Simulation summary

formula	symmetry	system	theory	remark	result
disilicon dinitride oxide (Si₂N₂O)	Cmc2₁, #36	F-on-O substitution paired with a H interstitial, charge -1, spin 1/2, about Cs symmetry, nucleus: N with 3 Si at 1.71 to 1.81 Å, 1.81 Å from the atom with the most spin, mean of 2 alike	DD-PBE0 on HSE06 geometries	this charge is never the stable one	¹⁴N Fermi contact hyperfine constant 5.23 MHz; axial part b of the ¹⁴N hyperfine interaction (A∥ = a_iso + 2b) 1.11 MHz; ¹⁴N nuclear quadrupole coupling constant -2.37 MHz; net spin within the atom's Voronoi cell 0.026 electrons
B1 magnesium oxide	-	Pt-on-Mg substitution, charge +2, no free-carrier scattering, 1e20 defects/cm³	PBEsol (partly with r²SCAN force constants) + T-matrix and Boltzmann transport	the same calculation in r2SCAN missed its lab check on dopants that give free carriers; the defect's scattering is probably a little low	mode-averaged phonon-defect scattering rate at ν = 2 THz 7.0 ns⁻¹; mode-averaged phonon-defect scattering rate at ν = 3 THz 73 ns⁻¹; mode-averaged phonon-defect scattering rate at ν = 4 THz 390 ns⁻¹; mode-averaged phonon-defect scattering rate at ν = 6 THz 130 ns⁻¹; mode-averaged phonon-defect scattering rate at ν = 8 THz 84 ns⁻¹; mode-averaged phonon-defect scattering rate at ν = 12 THz 180 ns⁻¹
gaseous W(CO)5(OH2)	-	name: aquapentacarbonyltungsten	ωB97X-D3(BJ)	-	Hirshfeld charge on W 0.03 e; lowest Hirshfeld charge on any carbonyl ligand -0.12 e; Hirshfeld charge of the most positive CO ligand -0.02 e; Hirshfeld charge on the aqua ligand 0.23 e
Fe monomer on the bare TiN(111) surface with Ti termination	-	-	transition-state theory on rev-vdW-DF2	the same calculation in r2SCAN+rVV10 missed its lab check on barriers; the program warned about an electronic state; functionals disagree on its spin	Γ_hop per path in the easiest direction at 25 °C 5.9e+09 s⁻¹; Γ_hop per path in the easiest direction at 100 °C 2e+10 s⁻¹; Γ_hop per path in the easiest direction at 250 °C 7.7e+10 s⁻¹
amorphous InGaZnO₄ (a-InGaZnO₄)	-	Ga atom (bonded to 4 O; 2.48 Å from the defect) at interstitial H (charge -1; as a hydroxyl; nearest metals Zn at 2.4 Å, Ga at 2.5 Å, Ga at 2.5 Å, In at 2.7 Å and Zn at 3.2 Å)	LAK on r²SCAN geometries	such values missed their lab check; a learned potential made the glass; metals trap two of the electrons, and in HSE06 such forms are almost never as stable as charge +1; includes a lasting rearrangement of the glass	NQCC C_Q for Ga-71 26.2 MHz
p(2×2)-O/Ir(111) (0.25 ML, fcc hollow)	-	N atom (bonded to O, and to Ir of the surface) of intact adsorbed NO, coverage 0.98 per nm²	r²SCAN ΔSCF on r²SCAN+rVV10 geometries	-	N 1s XPS peak position on a Fermi-referenced binding-energy scale calibrated with one measured line 400.82 eV
an antiparallel bilayer of CdI2-type PbCl2 on InSe in AbbA BaC stacking	-	sites lettered from the bottom, anions in capitals, strained to a common lattice	rev-vdW-DF2	not checked against measurements	valence-band maximum (VBM) vs. vacuum above the slab -6.020 eV; conduction-band minimum (CBM) measured from the upper-surface vacuum level -4.787 eV
binding of C₂H₇NO to [Co(H₂O)₆]³⁺ in water to give [Co(C₂H₇NO)(H₂O)₄]³⁺ and 2 H₂O	-	ligand, in any protonation state: ethanolamine	ωB97M-V/SMD//B3LYP-D4 with 12 explicit outer waters	this method missed its lab check; the method's mean absolute error on like measurements is 1.8 log units	log₁₀ K_bind (25 °C) 11.7; standard reaction Gibbs energy at 25 °C -66.8 kJ/mol
4H-silicon carbide	P6₃mc, #186	Fe interstitial, 4H polytype, charge -1, spin 1/2, about C1 symmetry, nucleus: Si with 4 C at 1.78 to 1.90 Å, 3.8 Å from the atom with the most spin	DD-PBE0 on HSE06 geometries	the isotropic part lacks core polarization	isotropic HFCC of ²⁹Si -24.7 MHz; anisotropic ²⁹Si hyperfine constant b (A∥ = a + 2b) -1.76 MHz
reaction AlCpCl2* → AlCl2* + (Cp)* on Al-terminated RuAl(100)	-	-	r²SCAN+rVV10//rev-vdW-DF2	this method puts whole depositions too far uphill	reaction energy at infinite separation of the adsorbed species 0.55 eV
AlN (wurtzite), Mg content 16.7% and Ta content 8.33% of cation sites	-	(0001) film at +2% biaxial strain, one quasi-random Al36Mg8Ta4N48 cell, lowest unconstrained path found for polarization reversal in 48 formula units	HSE06 on r²SCAN+rVV10 geometries	-	calculated electronic band gap (at the transition state) 3.15 eV
rutile SnO2	P42/mnm	Zn on Sn's site, charge -2, no free-carrier scattering, 1e20 defects/cm³	HSE06 (partly with r²SCAN force constants) + T-matrix and Boltzmann transport	the same calculation in r2SCAN missed its lab check on dopants that give free carriers; the defect's scattering is probably a little low; the change in the bonds probably reaches beyond the atoms calculated	average phonon-defect scattering rate at 1.5 THz due to force-constant changes only 0.75 ns⁻¹; average phonon-defect scattering rate at 2 THz due to force-constant changes only 3.4 ns⁻¹; average phonon-defect scattering rate at 3 THz due to force-constant changes only 66 ns⁻¹; average phonon-defect scattering rate at 4 THz due to force-constant changes only 71 ns⁻¹; average phonon-defect scattering rate at 6 THz due to force-constant changes only 87 ns⁻¹; average phonon-defect scattering rate at 8 THz due to force-constant changes only 85 ns⁻¹
third intermediate in the aqueous cleavage of the Si-O bond of Si(NHSiH3)(OSiH3)(OH)-OSiH3 (a cluster model of silicon oxynitride) by water (helped by H3PO4)	-	3 further explicit waters, etchant at 1 mol/L, associative path; at this point: adduct	B3LYP-D4/C-PCM	-	silicon–oxygen separation along the bond to the leaving group 1.974 angstrom
aluminum (Al)	Fm3̄m, #225	B-O interstitial pair, 108-site supercell	PBEsol on rescaled r²SCAN geometries	not checked against measurements; takes r2SCAN's k-mesh correction, which is too large for this functional; only an order of magnitude, with no vibrational entropy	equilibrium log₁₀[c_pair/(c_1 c_2)] in dilute solution at 100 °C (c_1 and c_2 for unpaired atoms, all concentrations per host atom) 3.1; equilibrium log₁₀[c_pair/(c_1 c_2)] in dilute solution at 400 °C (c_1 and c_2 for unpaired atoms, all concentrations per host atom) 2.2
solid PbBr2	-	chain structure, space group Pnma, 4 formula units per primitive cell	r²SCAN-D4//rev-vdW-DF2	the same calculation in rev-vdW-DF2 missed its lab check on differences between like compounds; melting and decomposition are ignored; the crystal's vibrations may need more k-points	log₁₀(P_sat/Pa) at 25 °C -15.3; log₁₀(P_sat/Pa) at 425 °C 1.5; log₁₀(P_sat/Pa) at 475 °C 2.4; log₁₀(P_sat/Pa) at 525 °C 3.1; temperature for a sublimation pressure of 1 Torr 733 K
non-crystalline SiO₂ carrying 4.1 OH per nm² of surface	-	O atom (in H2HfO2; bonded to H and Hf; one of 2 alike) of the adsorbed product of the step O-H* + O-Hf(OH)3* → (O)2Hf(OH)2* + H2O (earlier: HfCl4 binds at O-H and loses Cl as HCl, then H2O replaces the grafted group's Cl with OH, releasing HCl (three times)), coverage 0.69 per nm²	PBEsol ΔSCF on r²SCAN+rVV10 geometries	its lab check passed, but had no case like this; one small patch, and a learned potential made the glass; the surface is metastable, as it has a lower form; the product may have lower forms	binding energy E_b of the oxygen 1s level with respect to the vacuum level of the surface without adsorbates (calibrated to one measured line) 537.97 eV; O 1s CLS relative to the substrate component -0.19 eV
C(ads) on Ru(101̄1)	-	-	optB88-vdW//rev-vdW-DF2	the same calculation in rev-vdW-DF2 missed its lab check	E_f (vs. CH₄(g), H₂(g)) 0.63 eV
gas-phase dissociation Nb(O)Me → NbO + CH3	-	-	PBE0-D3(BJ)//ωB97X-D3(BJ)	not checked against measurements	bond cleavage energy at 0 K 2.50 eV
H-passivated Si₀.₅Ge₀.₅(100)-2×1 (one H on every dimer atom) after an uptake of 4.9 HCl/nm²	-	recoil ejection of Cl from the surface, kick along the outward normal to the Cl atom, which has 1 Cl-Si bond to the surface and is outermost, 1.22 nm² cell at 0 K, one trajectory after a recoil of 4.294 eV	r²SCAN molecular dynamics	-	maximum atomic displacement in the slab as the Cl₃Si clears the surface 0.77 angstrom
β-Si3N4(0001) with 6.0 NH2 and 6.0 NH per nm², after replacing 6.0 NH2 per nm² by Cl	-	1.50 nm² cell	r²SCAN+rVV10	-	ΔE_vac vs. the unmodified surface (referenced to the potential deep in the slab) 2.25 eV
Se vacancy (V_Se) in an unsupported 1T-ZrSe₂ monolayer	-	-	dielectric-dependent range-separated hybrid r²SCAN	a shallow level, mostly set by the cell's size; depends on the cell's size; such values missed their lab check	(2+/+) defect level above the top of the valence band 1.06 eV; (2+/+) defect level below the bottom of the conduction band 0.76 eV; CTL (+2/+1) w.r.t. vacuum -5.43 eV; (+/0) defect level above the top of the valence band 1.32 eV; donor ionization energy (+/0) 0.51 eV; CTL (+1/0) w.r.t. vacuum -5.18 eV
reaction Mo((CH3)3CN)2(N(CH3)2)2* → Mo((CH3)3CN)2(CH3NCH2)(N(CH3)2)* + H* on Mo(110) precovered with 9.1 NH per nm²	-	1.75 nm² cell	rev-vdW-DF2	this method missed its lab check on clean surfaces' barriers; it may split as it lands; the layer rearranges into a higher form than its reference, and a lower one may exist	transition-state energy relative to the adsorbed reactant 0.81 eV
gas-phase release of a singly charged fluorine cation from SnF₂⁺ to form SnF	-	-	ωB97M-V//ωB97X-D3(BJ)	not checked against measurements	D(0 K) 11.59 eV
gaseous Ta(NtBu)Br⁻	-	anion of: bromo(tert-butylimido)tantalum	ωB97M-V//ωB97X-D3(BJ)	-	multiplicity of the electronic ground state 2